With HSE06, we obtain for the (110) thortveitite-type Sc2Ge2O7 surface (film thickness 15.4 Å) a calculated smallest direct gap of 5.941 eV.
With r²SCAN, we obtain for InGaAl3Sb5 (space group Imm2) a lattice constant a of 4.415 Å, a lattice parameter b of 4.416 Å and a c-axis lattice parameter of 31.20 Å.
With optB88-vdW, we obtain for Ge substituting for As in Ti4AuAsN2 (space group P-6m2) (1 in 4) (remark: doubtful: it includes the strain energy of another functional's geometry) a substitution energy E_sub of 0.6 eV.
Calculations on a neutral N vacancy (site 1 of 3) in Ta4Nb4CN3 (space group P3m1) (48-atom cell, from the pure elements) with r2SCAN+SOC (remark: doubtful: it includes the strain energy of another functional's geometry) yield a formation enthalpy of 2.9 eV.